Computed values

crystal & symmetry & system & theory & remark & E_f [eV] \\
\hline
ordered Ge₀.₉Si₀.₁ & Cm & neutral vacant Ge site (site 2 of 9), Si-rich environment, 30 atoms per supercell & SevenNet-l3i5 (machine-learned potential) & - & 1.56 \\
GaAl₂N₃ (gallium aluminum nitride) & Cm & neutral vacant Ga site (site 1 of 2), relative to the pure elements, supercell of 36 atoms & PBE & - & 7.08 \\
ordered Sn₀.₂₅Si₀.₇₅C & P3m1 & neutral Sn antisite on the Si site (site 1 of 3), relative to the pure elements, supercell of 32 atoms & SevenNet-l3i5+D3(BJ) (machine-learned potential) & - & 2.46 \\
Ga₂AlSb₃ (gallium aluminum antimonide) & P3m1 & neutral vacant Al site, relative to the pure elements, supercell of 24 atoms & revPBE & doubtful: it includes the strain energy of another functional's geometry & 1.90 \\
trigonal Te & - & neutral F interstitial defect, relative to the pure elements, supercell of 27 atoms & rev-vdW-DF2 & doubtful: the k-mesh, or the interpolation on it, may be too coarse & -1.65 \\
In2GaAlS6 & R3 & neutral Al-on-In antisite (site 2 of 2), 30-atom cell, from the pure elements & PBE & doubtful: it includes the strain energy of another functional's geometry & -1.28 \\
ordered Zn₁.₅Cd₀.₅SnO₄ & Pm & neutral vacant Zn site (site 1 of 3), relative to the pure elements, supercell of 28 atoms & rev-vdW-DF2 & doubtful: it includes the strain energy of another functional's geometry & 4.76 \\
ordered Hf₀.₂₅Ti₀.₇₅O₂ & Cmmm & neutral Hf antisite on the Ti site (site 1 of 2), relative to the pure elements, supercell of 24 atoms & PBEsol & doubtful & -1.04 \\
Ti₃CN₂ & C2/m & neutral vacant C site, relative to the pure elements, supercell of 30 atoms & PBE & doubtful: it includes the strain energy of another functional's geometry & 0.82 \\
ordered Sn₀.₅Ge₀.₅ & Pmma & neutral Sn antisite on the Ge site, Ge-rich environment, 32 atoms per supercell & r²SCAN & - & -0.23 \\
bcc W & - & neutral native W interstitial, relative to the pure elements, supercell of 32 atoms & PBEsol & - & 12.91 \\
SnPt₃S₄Se₄ & P2/m & neutral vacant S site (site 2 of 2), relative to the pure elements, supercell of 24 atoms & rVV10 & - & 1.99 \\
CdZn₂Te₃ (cadmium zinc telluride) & P3m1 & neutral F interstitial defect, relative to the pure elements, supercell of 24 atoms & SevenNet-0 (machine-learned potential) & - & -2.26 \\
ordered AlSe₀.₅S₀.₅ & - & neutral vacant S site in a sheet, relative to the pure elements, supercell of 36 atoms & PBE+D3 & doubtful: it includes the strain energy of another functional's geometry & 3.72 \\
SnGeSi2O8 & Cmm2 & neutral Sn-on-Si antisite (site 2 of 2), 24-atom cell, from the pure elements & revPBE & doubtful: it includes the strain energy of another functional's geometry & 3.84 \\
CoNi₂Si₆ (cobalt nickel silicide) & P3̄m1 & neutral Si antisite on the Co site, relative to the pure elements, supercell of 36 atoms & PBE & - & 3.77 \\
ordered Ge₀.₅SiSn₀.₅C & P3m1 & neutral Si antisite on the Sn site, relative to the pure elements, supercell of 24 atoms & MS2 & doubtful: it includes the strain energy of another functional's geometry & -0.85 \\
BiSbSeTe₂ & P1 & neutral vacant Bi site (next to 1 Se and 5 Te), relative to the pure elements, supercell of 30 atoms & PBE+D3(BJ) & - & 1.84 \\
Al₃PAs₂ & P3m1 & neutral P antisite on the Al site (next to 3 As and 1 P), biaxially strained by +1.2% in the (0001) plane ({111} in cubic notation), cell of 24 atoms, elemental reference states & PBE+D3 & doubtful: it includes the strain energy of another functional's geometry & 2.48 \\
In3P2As & I-4m2 & neutral As-on-In antisite (next to 4 P), 30-atom cell, from the pure elements & PBE+D3(BJ) & doubtful: it includes the strain energy of another functional's geometry & 1.69 \\
TiNbH4 & R-3m & neutral H vacancy (4-fold site), 24-atom cell, from the pure elements & revPBE & doubtful: it includes the strain energy of another functional's geometry & 0.31 \\
ordered Mo₃Ga₀.₅Al₀.₅ & Pm3̄ & neutral Mo antisite on the Al site, relative to the pure elements, supercell of 32 atoms & PBEsol & - & 1.89 \\
ScSbSe2Te & R3m & neutral Se-on-Te antisite (next to 3 Sb), 30-atom cell, from the pure elements & PBE+D3(BJ) & - & -0.27 \\
Hf₅CN₄ & R3̄m & neutral O interstitial defect, relative to the pure elements, supercell of 30 atoms & PBEsol & - & -0.52 \\